We ran MACE-MPA-0 (machine-learned potential) on a neutral Y vacancy in Y2Ir3PtSi4 [P-4m2] (vs. pure elements, 30 atoms/cell) and found that its defect formation energy is 4.06 eV. We ran HSE06 hybrid DFT on a neutral Cu vacancy in SrCuSi3 [I4mm] (25-atom cell, from the pure elements) (remark: doubtful: it includes the strain energy of another functional's geometry) and found that its defect formation energy is 1.63 eV. We ran SevenNet-l3i5 (machine-learned potential) on a neutral In vacancy in CuInTe2 [R3m] (28-atom cell, from the pure elements) and found that its defect formation energy is 1.32 eV. When a neutral Zn antisite on the Br site in RbZn2BO3Br2 [R32] (vs. pure elements, 36 atoms/cell) is calculated with r2SCAN+D3(BJ)-ATM (remark: doubtful: it includes the strain energy of another functional's geometry), the defect formation energy is 4.89 eV. We ran r2SCAN+rVV10 on a neutral P-on-In antisite (site 2 of 3) in InAlPSb [Pmm2] (24-atom cell, from the pure elements) (remark: doubtful: it includes the strain energy of another functional's geometry) and found that its defect formation energy is 2.21 eV. When a neutral Pd vacancy (site 3 of 5) in NbMnPd14 [P4/mmm] (vs. pure elements, 32 atoms/cell) is calculated with r2SCAN+rVV10, the defect formation energy is 1.77 eV. We ran N12 on a neutral Cr vacancy in CrSi2 [Fddd] (36-atom cell, Si-rich) and found that its defect formation energy is 1.28 eV. We ran GGA-PBEsol on a neutral vanadium antisite on the Fe site in VCrFeSi [F-43m] (vs. pure elements, 32 atoms/cell) and found that its defect formation energy is 0.31 eV. We ran r2SCAN+D3(BJ)-ATM on a neutral Al-on-Sb antisite (site 5 of 7) in In2Ga3Al2Sb7 [Imm2] (28-atom cell, from the pure elements) (remark: doubtful) and found that its defect formation energy is 1.80 eV. We ran HSE06 hybrid DFT on a neutral Te antisite on the S site (site 2 of 2) in Zn4S3Te [P-4m2] (vs. pure elements, 32 atoms/cell) (remark: doubtful: it includes the strain energy of another functional's geometry) and found that its defect formation energy is 1.33 eV. When a neutral S-on-Se antisite (site 2 of 3) in Ge4SSe3 [P21/m] (32-atom cell, from the pure elements) is calculated with r2SCAN+rVV10, the defect formation energy is -0.23 eV. When a neutral Ga vacancy in InGa2AlAs4 [Amm2] (vs. pure elements, 64 atoms/cell) is calculated with r2SCAN meta-GGA (remark: doubtful), the defect formation energy is 3.69 eV. When a neutral Re antisite on the W site in W2MoReS8 [Imm2] (vs. pure elements, 24 atoms/cell) is calculated with HSE06 hybrid DFT (remark: doubtful: it includes the strain energy of another functional's geometry), the defect formation energy is 1.72 eV. When neutral interstitial B in Y6Ge2As3Se [P-1] (vs. pure elements, 36 atoms/cell) is calculated with GGA-PBEsol, the defect formation energy is 0.25 eV. We ran GGA-PBEsol on neutral interstitial O in Ac2PH2Br [P-3m1] (vs. pure elements, 24 atoms/cell) and found that its defect formation energy is -3.57 eV. When a neutral Ti vacancy (site 2 of 2) in Ti4GaAlN2 [P-6m2] (vs. pure elements, 32 atoms/cell) is calculated with MS1 (remark: doubtful: it includes the strain energy of another functional's geometry), the defect formation energy is 3.29 eV. We ran MACE-MPA-0 (machine-learned potential) on a neutral Bi vacancy in Ca2AgBiSe4 [P2/m] (vs. pure elements, 32 atoms/cell) and found that its defect formation energy is 2.10 eV. We ran r2SCAN meta-GGA on a neutral Mg antisite on the Sc site (site 2 of 2) in MgSc4Ag5 [P4/mmm] (vs. pure elements, 40 atoms/cell) and found that its defect formation energy is 0.16 eV. We ran HSE06 hybrid DFT on a neutral C-on-Si antisite (site 3 of 3) in ZrSi2C3 [Pmm2] (24-atom cell, from the pure elements) (remark: doubtful: it includes the strain energy of another functional's geometry) and found that its defect formation energy is 5.43 eV. When neutral interstitial O in In2Ga3Al3Sb8 [P1] (vs. pure elements, 32 atoms/cell) is calculated with r2SCAN+D3(BJ)-ATM, the defect formation energy is -2.31 eV. We ran GGA-PBEsol on a neutral O vacancy (site 3 of 5) in Ni2VPO7 [Cm] (33-atom cell, from the pure elements) and found that its defect formation energy is 4.16 eV. We ran TPSS on a neutral Ge antisite on the Te site (site 2 of 3) in SnGeSeTe [P3m1] (vs. pure elements, 48 atoms/cell) (remark: doubtful: it includes the strain energy of another functional's geometry) and found that its defect formation energy is 1.39 eV. We ran r2SCAN meta-GGA on a neutral N interstitial in Li4Ca3Si2N6 [C2/m] (30-atom cell, from the pure elements) and found that its defect formation energy is 2.40 eV. We ran vdW-DF-cx on a neutral Pb vacancy (site 2 of 4) in Pb6SeTe5 [Pmmm] (vs. pure elements, 24 atoms/cell) (remark: doubtful: it includes the strain energy of another functional's geometry) and found that its defect formation energy is 2.30 eV. When a neutral O vacancy (site 1 of 8) in TiGeO4 [Cm] (36-atom cell, from the pure elements) is calculated with r2SCAN+rVV10, the defect formation energy is 4.55 eV. We ran GGA-PBEsol on a neutral Sn antisite on the Pd site (next to 10 Pd and 2 Sn) in Pd5Sn [R32] (24-atom simulation cell, Sn-rich chemical potentials) and found that its defect formation energy is -1.33 eV. When a neutral As antisite on the Sn site (8-fold site) in Sn3As2Se6 [P-3] (vs. pure elements, 33 atoms/cell) is calculated with r2SCAN meta-GGA, the defect formation energy is 2.04 eV. We ran HSE06 hybrid DFT on a neutral Ag antisite on the In site in CaAuAgIn [F-43m] (vs. pure elements, 32 atoms/cell) (remark: doubtful: it includes the strain energy of another functional's geometry) and found that its defect formation energy is 0.51 eV. When a neutral Eu vacancy in RbEuO2 [R-3m] (vs. pure elements, 28 atoms/cell) is calculated with PET-OMat-S (machine-learned potential), the defect formation energy is 8.46 eV. When neutral interstitial C in TiNbZn2 [P4/mmm] (vs. pure elements, 32 atoms/cell) is calculated with r2SCAN+SOC, the defect formation energy is -0.22 eV. We ran optB88-vdW on a neutral La vacancy in LaTiGe3 [P6_3/mmc] (vs. pure elements, 30 atoms/cell) (remark: doubtful: it includes the strain energy of another functional's geometry) and found that its defect formation energy is 4.29 eV. We ran HSE06 hybrid DFT on a neutral Co antisite on the Mo site in MoCo5PtAl [Amm2] (vs. pure elements, 32 atoms/cell) (remark: doubtful: it includes the strain energy of another functional's geometry) and found that its defect formation energy is -2.65 eV.